Crystal	Method	Remark	Result	observed
rhombohedral Ga<sub>2</sub>O<sub>3</sub>(01-12) deposited on rhombohedral Al<sub>2</sub>O<sub>3</sub>(01-12), coincidence cell 2	r2SCAN+rVV10 with HSE06 band edges	-	VBM of Ga<sub>2</sub>O<sub>3</sub> relative to Al<sub>2</sub>O<sub>3</sub> 0.359 eV; CBM of Ga<sub>2</sub>O<sub>3</sub> relative to Al<sub>2</sub>O<sub>3</sub> -3.20 eV	the interface of Al2O3 with Ga2O3: conduction band offset = 3.16 eV (Al2O3's edge is the higher, sputtered Al2O3, type II, XPS and REELS gaps); the interface of Ga2O3 with Al2O3: valence band offset = 0.86 eV (Al2O3's edge is the higher, film, sputtered Al2O3, type II, XPS)
C2/c LiTa3O8(110) on F-43m ZnTe(110)	r2SCAN+rVV10 with HSE06 band edges	-	VBM of LiTa<sub>3</sub>O<sub>8</sub> relative to ZnTe -4.27 eV; CBM of LiTa<sub>3</sub>O<sub>8</sub> relative to ZnTe -1.40 eV	-
SrTiO<sub>3</sub>(110) deposited on Ga<sub>2</sub>AsP(100) [zincblende (110)], coincidence cell 4	r2SCAN+rVV10 with HSE06 band edges	-	VBM of SrTiO<sub>3</sub> relative to Ga<sub>2</sub>AsP -1.99 eV; CBM of SrTiO<sub>3</sub> relative to Ga<sub>2</sub>AsP -0.413 eV	-
Pm-3m SrTiO3(100) on Cmcm La3TaO7(100), fit 2	r2SCAN+rVV10 with HSE06 band edges	-	VBM of SrTiO<sub>3</sub> relative to La<sub>3</sub>TaO<sub>7</sub> 0.155 eV; CBM of SrTiO<sub>3</sub> relative to La<sub>3</sub>TaO<sub>7</sub> -1.44 eV	-
F-43m ZnS(110) on Pnma Sn2S3(101)	r2SCAN+rVV10 with HSE06 band edges	-	VBM of ZnS relative to Sn<sub>2</sub>S<sub>3</sub> -1.08 eV; CBM of ZnS relative to Sn<sub>2</sub>S<sub>3</sub> 1.10 eV	-
Cmcm KCuO2(010) on I-42d CuAlSe2(101), fit 2	r2SCAN+rVV10 with HSE06 band edges	-	VBM of KCuO<sub>2</sub> relative to CuAlSe<sub>2</sub> 0.885 eV; CBM of KCuO<sub>2</sub> relative to CuAlSe<sub>2</sub> 1.52 eV	-
NbRuSb(110) deposited on ZrSiO<sub>4</sub>(100)	r2SCAN+rVV10 with HSE06 band edges	-	VBM of NbRuSb relative to ZrSiO<sub>4</sub> 4.35 eV; CBM of NbRuSb relative to ZrSiO<sub>4</sub> -1.15 eV	-
BeO(11-20) deposited on BiO<sub>2</sub>(001)	r2SCAN+rVV10 with HSE06 band edges	-	VBM of BeO relative to BiO<sub>2</sub> -0.335 eV; CBM of BeO relative to BiO<sub>2</sub> 6.95 eV	-
Sr<sub>3</sub>Ti<sub>2</sub>O<sub>7</sub>(001) deposited on Li<sub>2</sub>S(110)	r2SCAN+rVV10 with HSE06 band edges	-	VBM of Sr<sub>3</sub>Ti<sub>2</sub>O<sub>7</sub> relative to Li<sub>2</sub>S -0.740 eV; CBM of Sr<sub>3</sub>Ti<sub>2</sub>O<sub>7</sub> relative to Li<sub>2</sub>S -1.61 eV	-
AuI(001) deposited on BaZnO<sub>2</sub>(01-12)	r2SCAN+rVV10 with HSE06 band edges	-	VBM of AuI relative to BaZnO<sub>2</sub> 1.13 eV; CBM of AuI relative to BaZnO<sub>2</sub> -0.752 eV	-
LuPO<sub>4</sub>(110) deposited on BaSb<sub>2</sub>O<sub>6</sub>(11-20)	r2SCAN+rVV10 with HSE06 band edges	-	VBM of LuPO<sub>4</sub> relative to BaSb<sub>2</sub>O<sub>6</sub> 0.894 eV; CBM of LuPO<sub>4</sub> relative to BaSb<sub>2</sub>O<sub>6</sub> 4.32 eV	-
LiCl(100) deposited on cubic ZnS(100)	r2SCAN+rVV10 with HSE06 band edges	-	VBM of LiCl relative to ZnS -2.72 eV; CBM of LiCl relative to ZnS 1.77 eV	-
La<sub>2</sub>Si<sub>2</sub>O<sub>7</sub>(011) deposited on CaF<sub>2</sub>(110)	r2SCAN+rVV10 with HSE06 band edges	-	VBM of La<sub>2</sub>Si<sub>2</sub>O<sub>7</sub> relative to CaF<sub>2</sub> 2.27 eV; CBM of La<sub>2</sub>Si<sub>2</sub>O<sub>7</sub> relative to CaF<sub>2</sub> -0.273 eV	-
cubic HfO<sub>2</sub>(110) deposited on ZnGa<sub>2</sub>S<sub>4</sub>(100)	r2SCAN+rVV10 with HSE06 band edges	-	VBM of HfO<sub>2</sub> relative to ZnGa<sub>2</sub>S<sub>4</sub> 0.776 eV; CBM of HfO<sub>2</sub> relative to ZnGa<sub>2</sub>S<sub>4</sub> 2.64 eV	-
F-43m ScPtSb(110) on F-43m InSb(110)	r2SCAN+rVV10 with HSE06 band edges	-	VBM of ScPtSb relative to InSb 0.598 eV; CBM of ScPtSb relative to InSb 1.29 eV	-
P4/nmm LaSF(001) on P63mc CdS(10-10)	r2SCAN+rVV10 with HSE06 band edges	-	VBM of LaSF relative to CdS -0.658 eV; CBM of LaSF relative to CdS -0.496 eV	-
Ba<sub>2</sub>ZrS<sub>4</sub>(001) deposited on AlInAs<sub>2</sub>(112) [zincblende (110)]	r2SCAN+rVV10 with HSE06 band edges	-	VBM of Ba<sub>2</sub>ZrS<sub>4</sub> relative to AlInAs<sub>2</sub> -1.04 eV; CBM of Ba<sub>2</sub>ZrS<sub>4</sub> relative to AlInAs<sub>2</sub> -1.07 eV	-
Bi<sub>2</sub>Te<sub>2</sub>Se(0001) deposited on ferroelectric orthorhombic ZrO<sub>2</sub>(100)	r2SCAN+rVV10 with HSE06 band edges	-	VBM of Bi<sub>2</sub>Te<sub>2</sub>Se relative to ZrO<sub>2</sub> 2.71 eV; CBM of Bi<sub>2</sub>Te<sub>2</sub>Se relative to ZrO<sub>2</sub> -2.49 eV	-
FeF<sub>2</sub>(101) deposited on BaSb<sub>2</sub>O<sub>6</sub>(11-20)	r2SCAN+rVV10 with HSE06 band edges	-	VBM of FeF<sub>2</sub> relative to BaSb<sub>2</sub>O<sub>6</sub> 3.27 eV; CBM of FeF<sub>2</sub> relative to BaSb<sub>2</sub>O<sub>6</sub> 2.11 eV	-
CuInTe<sub>2</sub>(110) deposited on Si<sub>2</sub>CN<sub>4</sub>(100)	r2SCAN+rVV10 with HSE06 band edges	-	VBM of CuInTe<sub>2</sub> relative to Si<sub>2</sub>CN<sub>4</sub> 1.82 eV; CBM of CuInTe<sub>2</sub> relative to Si<sub>2</sub>CN<sub>4</sub> -3.11 eV	-
Cmc21 Bi2SiO5(100) on P63/mmc CuScO2(11-20)	r2SCAN+rVV10 with HSE06 band edges	-	VBM of Bi<sub>2</sub>SiO<sub>5</sub> relative to CuScO<sub>2</sub> -1.82 eV; CBM of Bi<sub>2</sub>SiO<sub>5</sub> relative to CuScO<sub>2</sub> -1.74 eV	-
P4mm PbTiO3(100) on Cmcm AgCuS(110), fit 2	r2SCAN+rVV10 with HSE06 band edges	-	VBM of PbTiO<sub>3</sub> relative to AgCuS -1.88 eV; CBM of PbTiO<sub>3</sub> relative to AgCuS -0.150 eV	-
Fm-3m PbSe(110) on P2/c InTaO4(110)	r2SCAN+rVV10 with HSE06 band edges	-	VBM of PbSe relative to InTaO<sub>4</sub> 3.34 eV; CBM of PbSe relative to InTaO<sub>4</sub> -1.71 eV	-
La<sub>2</sub>O<sub>2</sub>Te(101) deposited on MoO<sub>3</sub>(100)	r2SCAN+rVV10 with HSE06 band edges	-	VBM of La<sub>2</sub>O<sub>2</sub>Te relative to MoO<sub>3</sub> 2.41 eV; CBM of La<sub>2</sub>O<sub>2</sub>Te relative to MoO<sub>3</sub> 1.82 eV	-
Mg<sub>2</sub>Sn(111) deposited on InP(111)A, coincidence cell 3	r2SCAN+rVV10 with HSE06 band edges	-	VBM of Mg<sub>2</sub>Sn relative to InP 0.942 eV; CBM of Mg<sub>2</sub>Sn relative to InP -0.399 eV	-
Ca<sub>2</sub>Al<sub>2</sub>O<sub>5</sub>(110) deposited on MgS(100)	r2SCAN+rVV10 with HSE06 band edges	-	VBM of Ca<sub>2</sub>Al<sub>2</sub>O<sub>5</sub> relative to MgS 0.717 eV; CBM of Ca<sub>2</sub>Al<sub>2</sub>O<sub>5</sub> relative to MgS 2.17 eV	-
LiF(100) deposited on tetragonal BaTiO<sub>3</sub>(100)	r2SCAN+rVV10 with HSE06 band edges	-	VBM of LiF relative to BaTiO<sub>3</sub> -2.59 eV; CBM of LiF relative to BaTiO<sub>3</sub> 5.98 eV	-
DyCl<sub>3</sub>(001) deposited on Ba<sub>3</sub>Nb<sub>2</sub>O<sub>8</sub>(01-12), coincidence cell 2	r2SCAN+rVV10 with HSE06 band edges	4f levels left out	VBM of DyCl<sub>3</sub> relative to Ba<sub>3</sub>Nb<sub>2</sub>O<sub>8</sub> -0.214 eV; CBM of DyCl<sub>3</sub> relative to Ba<sub>3</sub>Nb<sub>2</sub>O<sub>8</sub> -1.62 eV	-
La<sub>2</sub>O<sub>2</sub>Te(101) deposited on cubic HfO<sub>2</sub>(111), coincidence cell 2	r2SCAN+rVV10 with HSE06 band edges	-	VBM of La<sub>2</sub>O<sub>2</sub>Te relative to HfO<sub>2</sub> 3.42 eV; CBM of La<sub>2</sub>O<sub>2</sub>Te relative to HfO<sub>2</sub> 0.610 eV	-
KO(110) deposited on PrScO<sub>3</sub>(100), coincidence cell 2	r2SCAN+rVV10 with HSE06 band edges	4f levels left out	VBM of KO relative to PrScO<sub>3</sub> 1.19 eV; CBM of KO relative to PrScO<sub>3</sub> -0.642 eV	-
hexagonal MoTe<sub>2</sub>(0001) deposited on Li<sub>2</sub>O(111)	r2SCAN+rVV10 with HSE06 band edges	-	VBM of MoTe<sub>2</sub> relative to Li<sub>2</sub>O 0.262 eV; CBM of MoTe<sub>2</sub> relative to Li<sub>2</sub>O -5.20 eV	-
YPtSb(110) deposited on ZnSe(110)	r2SCAN+rVV10 with HSE06 band edges	-	VBM of YPtSb relative to ZnSe 1.73 eV; CBM of YPtSb relative to ZnSe 0.0280 eV	-